O4 Y2 in P-3m1, temperature: 600, bands: hse06, doping: 21 by Boltzmann transport with scattering in proportion to the density of states (r2SCAN's bands fitted to HSE06's, with spin-orbit coupling) -> Seebeck coefficient with 10²¹ electrons per cm³ at 600 K, with scattering in proportion to the density of states -29 μV/K, Seebeck coefficient with 10²¹ holes per cm³ at 600 K, with scattering in proportion to the density of states 238.3 μV/K
Cs2Ag2TiS4 in P42/mcm by Boltzmann transport with scattering in proportion to the density of states (r2SCAN's bands fitted to HSE06's, with spin-orbit coupling) -> Seebeck coefficient with 10²¹ electrons per cm³ at 600 K, with scattering in proportion to the density of states 32 μV/K, Seebeck coefficient with 10²¹ holes per cm³ at 600 K, with scattering in proportion to the density of states -11 μV/K
Cs2 I6 Ti1 in Fm-3m by Boltzmann transport with scattering in proportion to the density of states (r2SCAN's bands fitted to HSE06's, with spin-orbit coupling) -> Seebeck coefficient with 10²¹ electrons per cm³ at 600 K, with scattering in proportion to the density of states -133 μV/K, Seebeck coefficient with 10²¹ holes per cm³ at 600 K, with scattering in proportion to the density of states 88 μV/K